{"formula": "amorphous SiO2 bearing 4.1 OH groups per square nanometer", "case": "surface O atom (bonded to Si, and to Si of the adsorbate; 0.5 Å below the adsorbate-free surface's top heavy atom; one of 3 alike) beside the adsorbed product of the step O-H* + (O)2Si(OEt)2* → (O)3Si(OEt)* + EtOH (earlier: Si(OEt)4 binds at O-H and loses OEt as EtOH, then the grafted group loses OEt as EtOH to another O-H), coverage 0.69 per nm²", "xc": "HSE06 ΔSCF on r²SCAN+rVV10 geometries", "remark": "its lab check passed, but had no case like this; one small patch, and a learned potential made the glass; the surface is metastable, as it has a lower form; the product may have lower forms", "O 1s binding energy (referenced to the vacuum level of the adsorbate-free surface, calibrated to one measured line) [eV]": 538.18, "O 1s binding energy shift relative to the substrate peak [eV]": 0.01}
{"formula": "amorphous HfO2 with 6.7 F per nm²", "case": "O atom (bonded to N, and to Hf of the surface) of intact adsorbed N2O, coverage 0.84 per nm²", "xc": "HSE06 ΔSCF on r²SCAN+rVV10 geometries", "remark": "its lab check passed, but had no case like this; one small patch, and a learned potential made the glass; the surface is metastable, as it has a lower form", "O 1s binding energy (referenced to the vacuum level of the adsorbate-free surface, calibrated to one measured line) [eV]": 541.68, "O 1s binding energy shift relative to the substrate peak [eV]": 6.06}